Simulation summary

transition-state theory on optB88-vdW//r²SCAN+rVV10 (no better than guessing on published processes) gives the initial uptake of tetrakis(ethylmethylamido)hafnium with no inhibitor on Ru(0001) with 1 ML H in fcc hollow sites versus amorphous SiO2 with 4.1 OH per nm² (precursor pressure at the surface 10 Pa) (remark: r2SCAN+rVV10 missed its lab check on sticking probabilities; first steps on ideal surfaces, not a film's selectivity; one patch of a glass that a learned potential made; the slab has a lower form; this approach missed its lab check on selectivity; uptake on H-covered Ru may be too high; uptake on SiO2 may be too high) a log10(rate on H-covered Ru / rate on SiO2) at 250 °C of -4.9 and a log10(rate on H-covered Ru / rate on SiO2) at 350 °C of -5.2.